Calculated properties

GGA-PBEsol run on yttrium tungsten nitride YWN3 in Pmc21 finished: mean atomic volume = 13 Å^3/atom